formula & case & functional & remark & result \\
\hline
the gas-phase dissociative ionization e⁻ + Ni(C2H4)(CO)3 → Ni(CO)3⁺ + C2H4 + 2 e⁻ & - & B2GP-PLYP-D3(BJ)//ωB97X-D3(BJ) & not checked against measurements; the double hybrid and the other functionals disagree & 0 K thermochemical limit for the reaction 10.67 eV \\
TiO₂ in the rutile structure & (111) film at -3% biaxial strain, space group Cm, the ideal rutile cell's axes a ≤ b & GGA-PBEsol & the same calculation in r2SCAN+rVV10 missed its lab check; functionals disagree on how polar it is; the cell is polar, so this may be a frozen ferroelectric's response; r2SCAN+rVV10 missed a lab check of how strain shifts anatase's soft mode; undoped rutile TiO2 comes out much too soft & wavenumber of the soft transverse optical phonon polarised along a 149 cm-1; b-axis soft-mode frequency 149 cm-1; frequency of the soft mode polarized along c 181 cm-1; soft-mode fraction of the ionic dielectric constant along a 0.57; soft-mode share of the b-axis lattice permittivity 0.57; relative weight of the soft mode in the phonon part of the permittivity (E ∥ c) 0.92 \\
the reaction Al(N(CH3)2)(dmap)* → Al(N(CH3)2)* + dmap* on Al-terminated θ-CuAl2(001) & dmap: 1-dimethylamino-2-propoxide & optB88-vdW//rev-vdW-DF2 & this method puts whole depositions too far uphill & ΔE_rxn (species adsorbed separately) 0.11 eV \\
β-Si3N4(0001) with 6.0 NH2 and 6.0 NH per nm² & gain peak (mostly the bend of NH bonded to Hf and Si) in the infrared difference spectrum (after less before, reacting groups only, field normal to the surface, 20 cm-1 line width) of the step N-H* + Hf(MeCp)2Me(OMe) → N-Hf(MeCp)2(OMe)* + CH4, 1.5 nm² cell & r2SCAN+rVV10 & not checked against measurements; the product may have lower forms & ΔI_IR gained per cell (equal-height single line) 85 km/mol \\
clean RuAl(110) surface & Cl atom (bonded to Mo, and to 2 Ru of the surface; one of 2 alike) of intact adsorbed MoOCl4, surface coverage 1.00 nm⁻² & RPBE ΔSCF on r2SCAN+rVV10 geometries & not checked against measurements; at best metastable, as a reacted form is lower & Cl 2p3/2 core-electron binding energy shift (ΔCEBE) relative to Cl bound to Mo in an isolated MoOCl₄ molecule once the adsorbate-free substrate's work function is added -2.20 eV \\
amorphous MoO3 with 4.1 OH per nm² (a model of molybdenum's native oxide) & reaction RuO4 → RuO4 (which only trades O with the surface, and is left with no bond to it), 1.46 nm² cell, gas at 10 Pa & transition-state theory on ωB97M-V//r2SCAN+rVV10 & r2SCAN+rVV10 missed its lab check on sticking probabilities; a product has no bond to the surface, and might desorb; an upper limit; from a constrained structure, not a true saddle; one patch of a glass that a learned potential made; with estimated vibrations & log10 of the reverse rate constant in s⁻¹ at 250 °C -1.2 \\
Ru–Xe pair (neutral atoms, isolated) & pair energy minus the sum of the isolated-atom energies, lowest state found & scalar-relativistic LDA & not checked against measurements & energy relative to the separated atoms at R = 1.4 Å 47.78 eV; energy relative to the separated atoms at R = 1.5 Å 30.84 eV; energy relative to the separated atoms at R = 1.6 Å 19.81 eV; energy relative to the separated atoms at R = 1.8 Å 7.682 eV; energy relative to the separated atoms at R = 2 Å 2.395 eV; energy relative to the separated atoms at R = 2.2 Å 0.258 eV \\
an isolated pair of neutral Sn and Pt atoms & lowest electronic state found, spin-unrestricted & scalar-relativistic r2SCAN & - & total spin squared ⟨S²⟩ at an interatomic distance of 0.4 Å 0.00; total spin squared ⟨S²⟩ at an interatomic distance of 0.45 Å 0.00; total spin squared ⟨S²⟩ at an interatomic distance of 0.5 Å 2.01; total spin squared ⟨S²⟩ at an interatomic distance of 0.6 Å 1.00; total spin squared ⟨S²⟩ at an interatomic distance of 0.7 Å 2.01; total spin squared ⟨S²⟩ at an interatomic distance of 0.8 Å 2.01 \\